interstitial Na in a-C:H (36 at.% H), charge 0, mean over cells by HSE06 on r2SCAN geometries (remark: not checked against measurements; the glass is a bond-switching model; charge or spin leaves the guest in some cells) -> barrier to migrate 10 Å from its lowest site 1.17 eV
InGaZnO₄ (No. 10), lithium atom occupying a zinc lattice site, with its cations ordered, net spin 1 μB at charge 0 and 0 μB at charge -1 by HISS (remark: such values missed their lab check) -> effective phonon energy (charge 0, along the 0/-1 configuration coordinate) 27 meV, relaxation energy (charge -1, from the geometry of charge 0) 1.56 eV, Huang Rhys factor (charge -1, from the geometry of charge 0) 46, effective phonon energy (charge -1, along the 0/-1 configuration coordinate) 31 meV, emission width at 0 K (electron capture at charge 0) 0.48 eV
reaction 3 Al(CH3CH(CH2)CH3)3(g) + Ir(CH2CHCH2)(CO)3(g) → IrAl3(s) + 9 CH3C(CH2)CH3(g) + 3/2 C2H2(g) + 3 CO(g) + 11/2 H2(g) by r2SCAN+rVV10//rev-vdW-DF2 (remark: this method missed its lab check, putting depositions too far uphill) -> electronic reaction energy 9.80 eV, reaction free energy with each gas at 1 bar (200 °C) -2.29 eV, reaction free energy with each gas at 1 bar (300 °C) -4.44 eV, reaction free energy with each gas at 1 bar (400 °C) -6.59 eV
the reaction SiOH* → OH* + Si* on Si-terminated Mo3Si(110) by optB88-vdW//rev-vdW-DF2 (remark: not checked against measurements) -> reaction energy (each species adsorbed separately) 0.05 eV
a free-standing (001) film of 2 cation layers cut from tetragonal (P42/nmc) HfO2, indexed on a 3.6 × 3.6 × 5.2 Å cell, in-plane lattice relaxed, with areas as cut, bare, held to its symmetry by one-shot HSE06 on r2SCAN+rVV10 orbitals and geometries (remark: not checked against measurements) -> energy of the crystal that it was cut from relative to the bulk monoclinic (P21/c) phase 155.5 meV per cation
Sc,V-codoped polar orthorhombic ZrO₂ (Pca2₁) with 3.12% Sc and 3.12% V on the cation sites, stress-free, one quasi-random Zr30ScVO64 cell by DFT-r2SCAN (remark: not checked against measurements) -> Hill bulk modulus 188 GPa, Hill shear modulus 96 GPa
antimonselite (Sb₂Se₃), phosphorus atom occupying an antimony lattice site, on the 4c site with 6 Se neighbours at a mean 2.95 Å, in the growth that favours it most, with chemical potentials relative to the elements of 0 eV for P and -0.46 eV for Sb by r2SCAN+rVV10 with HSE06 band edges (remark: not checked against measurements) -> formation energy with Fermi level at valence band top (charge +2) -0.09 eV, formation energy with Fermi level at valence band top (charge 0) 0.36 eV, formation energy with Fermi level at valence band top (charge -1) 1.97 eV, formation energy with Fermi level at valence band top (charge -2) 2.79 eV, formation energy with Fermi level in mid gap 0.36 eV
SrTiO₃ perovskite, (001) film at +2% biaxial strain, space group Ima2 by DFT-PBEsol (remark: not checked against measurements) -> strain energy relative to the stress-free cell 29.1 meV per formula unit, mean in-plane stress (positive if tensile) 3.9 GPa